First-principles data

Formula; Space group; System; Method; Remark; Result
alpha-gallium(III) nitride; -; Cl incorporated on the N sublattice (ClN), in the q = +2 charge state; HSE06 (partly with r²SCAN force constants) + T-matrix; "not checked against measurements; the defect's scattering is probably a little low; a weak resonance can come from the cell's size"; phonon-scattering resonance frequency f_res 3.3 THz
pyrrole adsorbed on dried amorphous SiO2, with strained, exposed Si and 1.4 free OH per nm²; -; associative (non-dissociative) adsorption at 0.69 nm⁻²; r²SCAN+rVV10; "one small patch, and a learned potential made the glass; the surface is metastable, as it has a lower form"; "distortion energy of the surface on adsorption 1.26 eV; deformation energy of the adsorbate 0.58 eV; ΔE_int of the deformed adsorbate and slab -2.73 eV; Ec^nl contribution to E_ads -0.31 eV"
the gas-phase reaction VCl3(NEt2) → VCl3 + NEt2; -; -; r²SCAN-D4//PBE0-D3(BJ); not checked against measurements; ΔH_diss(298 K) of the bond 281.8 kJ/mol
Ag_ad on free-standing ML 2H-MoS2; -; -; rev-vdW-DF2; not checked against measurements; binding energy of the free neutral atom to the sheet (positive if bound) 0.72 eV
niobium metal (Nb); Im-3m; interstitial O diffusion, p(H2O) = p(H2) = 1 bar, assuming a dilute solution and no compound formation; RPBE + harmonic transition-state theory on rescaled r²SCAN geometries and vibrations; "the same calculation in r2SCAN missed its lab check on diffusivities; beyond the dilute limit, so only a formal value"; "log₁₀[Φ/(atoms m⁻¹ s⁻¹)] at 100 °C 23.8; log₁₀[Φ/(atoms m⁻¹ s⁻¹)] at 400 °C 22.3; log₁₀[Φ/(atoms m⁻¹ s⁻¹)] at 800 °C 21.7"
zinc blende Ga0.75Sc0.25N with La on 4.17% of the cation sites; -; stress-free, one quasi-random Ga34Sc12La2N48 cell; HSE06 on r²SCAN+rVV10 geometries; this method missed its lab check; theoretical energy gap (counting any defect levels) 3.2 eV
CHCHC* dissociation to CCHC* + H* on N/Rh(111) with 4.0 N atoms/nm²; -; lateral cell area: 1.01 nm²; rev-vdW-DF2; the layer rearranges into a higher form than its reference, and a lower one may exist; "C-H bond length in the transition state (breaking bond) 1.65 Å; TS imaginary mode frequency with a frozen slab (absolute value) 799 cm⁻¹; net QTAIM charge on the adsorbate in the transition state -0.51 e; zero-point energy contribution to the forward activation barrier -0.15 eV"
one CH4 molecule on free-standing monolayer h-BN with a triangular nine-atom hole (six B and three N) whose 9 rim atoms each carry one H; -; -; r²SCAN+rVV10; r2SCAN+rVV10 missed its lab check on the few such cases measured; "saddle-point energy for passage through the sheet, referenced to the gas phase 0.026 eV; adsorption energy E_ads in the physisorbed state (negative when bound) -0.183 eV; translocation barrier measured from the physisorption minimum 0.209 eV"